Calculated properties

Task: estimate the LAK + Landauer transport result for the W-decorated Σ9 (221)[11̄0] symmetric tilt grain boundary in fcc Cu (substitutional at Cu site, 2.61 solute atoms/nm²) (remark: the same calculation in r2SCAN missed its lab check on pure metals' clean boundaries; may not be converged).
Answer: ΔγGB (specific resistance change from the clean GB) 1.06 fΩ m², AR 1.31 fΩ m², mean electron reflection probability 59.9 % and Landauer conductance per unit area 0.4569 ×10¹⁵ S/m²

Q: What does vdW-DF2 give for atomic N adsorbed on bare cubic TaN(100), distorted (adsorbate loading of 0.65 per nm²) (remark: may include a relaxation of the slab itself; the thin slab distorts; the surface is metastable, as it has a lower form; a bond of the surface opens)?
A: The shortest bond from adsorbate N to surface Ta is 1.74 Å.

Q: What does r2SCAN-D4/SMD//B3LYP-D4 give for aqueous Si–O hydrolysis (cluster: Si(OH)₂F-OSiH₃, model for: SiO₂, reagent: H2O, assisting species: H₂SO₄) (3 additional explicit water molecules, 1 M preassociated etchant, associative pathway) (remark: this method missed its lab check)?
A: The Gibbs free energy of the reactant complex relative to the separated reactants at 25 °C is 15.2 kJ/mol, the G_rel of the 1st TS (forming Si–O bond, 25 °C, zero at separated reactants) is 52.3 kJ/mol, the relative Gibbs energy of intermediate 1 (adduct, 25 °C, separated reactants = 0) is 38.2 kJ/mol, the G(TS2) − G(separated reactants) for H transfer at 25 °C is 50.2 kJ/mol, the Gibbs free energy of the second intermediate (adduct) relative to the separated reactants at 25 °C is 52.9 kJ/mol and the G(INT3, adduct) − G(separated reactants) at 25 °C is 55.4 kJ/mol.

Q: What does transition-state theory on rev-vdW-DF2//r2SCAN+rVV10 give for MoCl5 adsorbed on a full inhibitor layer of methanethiol (bound by MeSH → CH3S* + ½ H2; 7.8 per nm²), less one molecule per cell, on clean (110) facet of Mo (1.54 nm² of surface per supercell) (remark: not checked against measurements; each molecule is taken to wait as the bound ion; the adsorbed precursor is ionized, so this holds only at about one per cell; with estimated vibrations)?
A: The Arrhenius Ea for molecular desorption at 400 °C is 1.91 eV, the log10 of the rate coefficient for molecular desorption in s⁻¹ at 250 °C is -1.6, the log10 of the rate coefficient for molecular desorption in s⁻¹ at 400 °C is 2.5 and the log10 of the rate coefficient for molecular desorption in s⁻¹ at 550 °C is 5.1.

Q: What does ωB97M-V/SMD//B3LYP-D4 give for the aqueous reaction with reactants Si(OH)₃(CH₂CH₃) and HF and products CH₃(CH₃) and SiF(OH)₃ (1 M undissociated species in pure water, implicit solvent only) (remark: checked against only a few measurements; the continuum hydrates HF too weakly)?
A: The Gibbs free energy change for the reaction at 25 °C is -141.0 kJ/mol and the electronic reaction energy is -136.1 kJ/mol.

Q: What does PBE0-D3(BJ) give for the gas-phase reaction Nb(NtBu)(NEt2)3 → Nb(NtBu)(NEt2)2 + NEt2?
A: The Nb-N internuclear distance to the outgoing ligand in the undissociated reactant is 2.010 Å, the total WMBO to the leaving ligand is 0.89, the relaxed force constant of the bond that breaks is 281 N/m, the QTAIM charge of the leaving ligand in the reactant is -0.54 e and the vertical bond dissociation energy, electronic energy only is 385 kJ/mol.

Task: estimate the RPBE on r2SCAN geometries result for substitutional tungsten (W(Nb)) in Nb (space group Im3̄m, #229) (remark: not checked against measurements).
Answer: E_sol(W) vs. bulk W -0.05 eV

Q: What does r2SCAN with semicore states give for an O atom (bonded to 4 Ga at 1.86 to 2.08 Å) in a-Ga₂O₃ (defect-free, melt-quenched sample 4) (remark: such values missed their lab check; a learned potential made the glass)?
A: The C_Q (e²qQ/h) of ¹⁷O is 4.39 MHz.

Task: estimate the rev-vdW-DF2//r2SCAN+rVV10 result for the reaction PCl3 → PCl2* + Cl* on Si(100)-(2×1), with one H on each dimer atom (1.18 nm² cell) (remark: r2SCAN+rVV10 missed its lab check on barriers).
Answer: transition-state energy relative to the adsorbed state 1.47 eV and apparent barrier (transition state vs. separated reactants) 1.15 eV

Q: What does LAK on r2SCAN geometries give for an O atom (bonded to 3 Ga at 1.86 to 1.93 Å) in amorphous In-Ga-Zn oxide (In:Ga:Zn = 1:3:2) (defect-free, quenched sample 5) (remark: such values missed their lab check; a learned potential made the glass)?
A: The C_Q (e²qQ/h) of ¹⁷O is 5.34 MHz.

Task: estimate the ωB97M(2)//PBE0-D3(BJ) result for the gas-phase reaction Hf(NEt2)4 + H2S → Hf(NEt2)3(SH) + HNEt2 (remark: not checked against measurements).
Answer: molar enthalpy of reaction, Δ_rH_m, at 298 K -46.2 kJ/mol

Task: estimate the rev-vdW-DF2 result for a 4-layer stack of BN in Ab Bc Cb Bc stacking (anion positions in capital letters, lowest atomic plane first) (remark: not checked against measurements).
Answer: out-of-plane distance between the interfacial atomic planes of layers 1 and 2 from the bottom 3.273 Å, out-of-plane distance between the interfacial atomic planes of layers 2 and 3 from the bottom 3.276 Å and out-of-plane distance between the interfacial atomic planes of layers 3 and 4 from the bottom 3.284 Å

Task: estimate the HSE06 hybrid DFT result for interstitial H near the interface of Al2O3 on 4H-SiC(0001) (1.2 Å into the amorphous Al2O3 from interface 1, the Si face, (0001), of 4H-SiC against Al2O3, bonded to 1 O at charge +1, bonded to 2 Al at charge -1) (remark: one site in one model; the glass itself may hold the carrier; includes a wider rearrangement of the stack; its depth differs with its charge; this method missed its lab check).
Answer: Et − Ev (+1/-1), 4H-SiC 2.54 eV, EC − ε(+1/-1) of 4H-SiC 0.59 eV, (+1/-1) charge transition level above the VBM of amorphous Al₂O₃ 4.27 eV and energy from the +1/-1 transition level up to the amorphous Al₂O₃ CBM 1.17 eV

Task: estimate the PBEsol ΔSCF on r2SCAN+rVV10 geometries result for a surface Al atom (bonded to 6 Ru and 2 Al, and to Si of the adsorbate; 0.2 Å above the adsorbate-free surface's top heavy atom) beside reacted SiH3(NiPr2) (split into C6H15NSi (on Al and Ru) and 2 × H (on Ru)) on clean RuAl(110) slab (coverage = 1.00/nm2) (remark: its lab check passed, but had no case like this; other products may be lower).
Answer: Al 2p3/2 BE shift from the substrate signal 0.67 eV

Task: estimate the r2SCAN+rVV10 result for antipolar orthorhombic (Pbca) Hf0.5Zr0.5O2 with Ti on 6.25% of the cation sites (clamped to the polar phase's (001) plane at +1% biaxial strain, in its own lowest orientation, one quasi-random Hf15Zr15Ti2O64 cell).
Answer: mean Bader charge on Ti atoms 2.35 e, mean Bader charge on Hf atoms 2.73 e, mean Bader charge on Zr atoms 2.69 e and mean Bader charge on O atoms -1.34 e

Task: estimate the r2SCAN-D4//ωB97X-D3(BJ) result for dissociative electron ionisation of an isolated AlCl(NH₃) molecule into AlCl⁺, neutral NH₃ and 2 outgoing electrons (remark: not checked against measurements).
Answer: 0 K thermochemical limit for the reaction 9.48 eV

Task: estimate the rev-vdW-DF2 result for loss of a C atom from CCN* to the Ru(0001) surface, leaving CN* + C* (remark: not checked against measurements).
Answer: reaction energy with each species adsorbed separately -0.72 eV

Q: What does ωB97M(2)//PBE0-D3(BJ) give for the gas-phase reaction TiMe4 + H2O → TiMe3(OH) + CH4 (remark: not checked against measurements; the barrier from the reactants' complex may be much higher)?
A: The enthalpy of activation at 298 K (one step, relative to separated reactants) is 8.6 kJ/mol.

Q: What does DFT (PBEsol) give for cluster of 5 W atoms on Ti(0001) (lowest total energy among the structures sampled, no cluster-surface reaction) (remark: the same calculation in r2SCAN+rVV10 missed its lab check; rests on an intact structure that is metastable against reacting with the surface; the program warned about an electronic state; the slab's magnetism may be an artefact)?
A: The fragmentation energy, N → 3 + 2 atoms, both fragments adsorbed is 1.37 eV.

Q: What does HSE06 hybrid DFT give for H interstitial near the amorphous Al₂O₃/amorphous InGaZnO₄ interface (5.2 Å deep in the amorphous Al₂O₃ measured from interface #2, number of bonds: 1 to O for charge +1 e, 1 to Al for charge -1 e) (remark: one site in one model; one charge is only metastable; this method missed its lab check; includes rebonding)?
A: The total mass-weighted displacement, +1/-1 is 15.6 amu^½ Å.

Q: What does DD-r2SCAN give for interstitial C in wurtzite AlN (space group P63mc) (net spin 2 μB at charge 0 and 1 μB at charge -1, in a metastable form at charge 0) (remark: the spin is unsure; such values missed their lab check)?
A: The vertical emission energy for radiative capture of an electron by the defect in charge state 0 is 1.23 eV, the vertical optical ionization energy, electron to the conduction band, initial charge state -1 is 3.60 eV, the vertical transition energy for radiative hole capture, initial charge state -1 is 3.05 eV and the optical ionization energy (vertical) for hole detrapping from charge 0 is 5.42 eV.

Task: estimate the r2SCAN meta-GGA result for an O atom (bonded to 2 In and 2 Zn; 3.52 Å from the defect) at an O vacancy (charge +2; the missing O was bonded to 1 In, 2 Ga and 1 Zn; nearest metals Ga at 1.9 Å, Ga at 2.0 Å, Zn at 2.1 Å, In at 2.5 Å and Zn at 3.7 Å) in low-density amorphous InGaZnO₄ (5.24 g/cm³) (remark: such values missed their lab check; a learned potential made the glass; includes a lasting rearrangement of the glass).
Answer: C_Q (e²qQ/h) of ¹⁷O -4.10 MHz and quadrupolar asymmetry 0.68

Task: estimate the ωB97X-D3(BJ) result for the gas-phase formation of AlHCl₂ and SiH₃SiH₂Cl from AlCl₃ and Si₂H₆ via ligand exchange.
Answer: ΔSr(T = 298 K, P = 1 bar) 22.9 J/(mol K) and zero-point energy correction to the reaction enthalpy -1.0 kJ/mol

Task: estimate the transition-state theory on rev-vdW-DF2//r2SCAN+rVV10 result for the reaction O-H* + Si2Cl6 → O-Si(SiCl3)Cl2* + HCl at a full inhibitor layer of (dimethylamino)trimethylsilane (bound by SiMe3(NMe2) + H* → SiC3H9* + C2H7N; 2.8 per nm²), less one molecule per cell, on amorphous SiO2 with 4.1 OH per nm² (1.45 nm² cell, gas at 10 Pa) (remark: not checked against measurements; one patch of a glass that a learned potential made; the slab has a lower form; with estimated vibrations).
Answer: common logarithm of the net per-site reaction rate in s⁻¹ at 250 °C, competition from other reactions ignored -8.5, common logarithm of the net per-site reaction rate in s⁻¹ at 400 °C, competition from other reactions ignored -6.9 and common logarithm of the net per-site reaction rate in s⁻¹ at 550 °C, competition from other reactions ignored -5.9

Task: estimate the rev-vdW-DF2//r2SCAN+rVV10 result for the removal of one surface atom as GeBr4(g) on Si0.5Ge0.5(100)-(2×1), with one H on each dimer atom, after replacing 4.9 H per nm² by Br (1.23 nm² cell) (remark: not checked against measurements; an upper bound; one random arrangement of the alloy).
Answer: removal energy at the easiest site found, with any ligands taken from the surface 6.25 eV

Task: estimate the PBEsol on r2SCAN+rVV10 geometries result for a free-standing (100) film of 6 cation layers cut from rutile (P42/mnm) TiO2 (2×2 cell, with 1 NH3 taken up on each face per 54 Å² cell) (remark: not checked against measurements).
Answer: surface energy σ (mean of both faces, relative to the crystal and free NH3 at 0 K) 0.44 J/m² and total-energy change on adsorption per NH₃ added to the pristine slab (negative if stabilizing) -1.264 eV

Q: What does B3LYP-D4/C-PCM with no outer waters give for aqueous [Ga(C3H4N2)2(H2O)4]³⁺ (octahedral, singlet, ligand bound by 2 ring N, protonated at ring N ×2; ligand, in any protonation state: imidazole)?
A: The Ga–N(ring) distance is 1.995 Å, the distance from Ga to the nearest coordinated water oxygen is 2.047 Å and the maximum Ga–O distance to coordinated water is 2.053 Å.

Task: estimate the rev-vdW-DF2 result for CH₃NH₂(a) → CH₃(a) + NH₂(a), Al₃Sc(111), Al/Sc termination.
Answer: C-N bond length in the transition state (breaking bond) 2.09 Å, magnitude of the imaginary frequency at the transition state in the rigid-slab approximation 487 cm^-1, Bader charge on the adsorbate in the transition state (net) -0.59 e and ZPE correction to the forward barrier -0.18 eV

Task: estimate the r2SCAN meta-GGA result for H_i close to the Si(110)–SiO₂ boundary (0.0 Å into the Si from interface 2, bonded to 1 O at charge +1, bonded to 1 Si at charge -1, Fermi level at the VBM of Si, against H2 molecules) (remark: one site in one model; a charge may be bound only by the small cell; not checked against measurements).
Answer: defect formation energy in charge state 0 1.41 eV

Q: What does PBEsol ΔSCF on r2SCAN+rVV10 geometries give for a surface Ti atom (bonded to 5 N, and to Pt of the adsorbate; 0.2 Å above the adsorbate-free surface's top heavy atom) beside intact adsorbed Pt(MeCp)Me3 on bare TiN(100) (coverage 0.86 per nm²) (remark: its lab check passed, but had no case like this; partly dissociated, with a bond stretched by over 18%; its calibration, in a metal, may not carry over)?
A: The binding energy of the Ti 2p3/2 photoemission line (zero at the Fermi level, calibrated using one measured line) is 455.36 eV.

Q: What does ωB97X-D3(BJ) give for gaseous AlMe(OMe)2 (name: dimethoxo(methyl)aluminium)?
A: The zero-point vibrational energy (ZPVE) is 3.280 eV.

Task: estimate the HSE06 hybrid DFT result for a Si vacancy close to the interface of a Si₀.₇₅Ge₀.₂₅ epilayer pseudomorphically strained to Si(001) (7.6 angstroms inside the Si₀.₇₅Ge₀.₂₅ from interface 1, at a site with 1 Ge and 3 Si bonds) (remark: one site in one model; this method missed its lab check).
Answer: A_iso(29Si) of the atom with the highest spin population, q = -1 -382.9 MHz